{"compound": "TiSiC2", "space_group": "R3m", "system": "(11-20)-oriented surface, 9.5 Å film", "method": "PBEsol", "valence band maximum below the vacuum level [eV]": 4.29}
{"compound": "GeP (germanium monophosphide)", "space_group": "C2/m", "system": "free-standing 2D crystal, 3 layers", "method": "PBE+D3(BJ)", "valence band maximum below the vacuum level [eV]": 4.79}
{"compound": "BN (boron nitride)", "space_group": "P-6m2", "system": "free-standing 2D crystal, 2 layers", "method": "LDA", "remark": "doubtful", "valence band maximum below the vacuum level [eV]": 6.14}
{"compound": "Al3Ga2InTe6", "system": "free-standing 2D crystal", "method": "HSE06@PBE", "remark": "doubtful", "valence band maximum below the vacuum level [eV]": 5.53}
{"compound": "SiSn", "space_group": "P3m1", "system": "(11-20)-oriented surface, 8.5 Å film, hydrogen-capped", "method": "HSE06@PBE", "valence band maximum below the vacuum level [eV]": 4.94}
{"compound": "zabuyelite (dilithium carbonate)", "system": "(001)-oriented surface, 8.7 Å film", "method": "r²SCAN", "valence band maximum below the vacuum level [eV]": 6.39}
{"compound": "lonsdaleite (carbon)", "system": "(0001)-oriented surface, 6.2 Å film, hydrogen-capped", "method": "r2SCAN+D3(BJ)", "valence band maximum below the vacuum level [eV]": 3.60}
{"compound": "BiLiCl4", "space_group": "C2/m", "system": "free-standing 2D crystal, 2 layers", "method": "RPBE+D3", "valence band maximum below the vacuum level [eV]": 7.37}